DFT results

| Compound | Case | Theory | Remark | Eb (positive = bound) vs. 2 isolated interstitial H atoms 5.4 Å into a-HfO₂, EF at the VBM of a-In₂O₃ [eV] | Binding energy (positive if bound) relative to 2 separate atoms of interstitial H 5.4 Å into the amorphous HfO₂, Fermi level at mid-gap of amorphous In₂O₃ [eV] | H binding energy, positive when bound, referenced to 2 separate H_i 5.4 Å into a-HfO₂, EF at the CBM of a-In₂O₃ [eV] |
|---|---|---|---|---|---|---|
| an O vacancy with added 2 H near the interface of amorphous HfO2 on amorphous In2O3 | 0.0 Å into the amorphous HfO2 from interface 1 | DFT-r2SCAN | one site in one model; a lower structure may be missing; the passivant doesn't stay bonded at the defect; a nearby site is lower; a lower state of another sort isn't counted; its depth differs with its charge; not checked against measurements | 0.18 | 0.18 | 0.18 |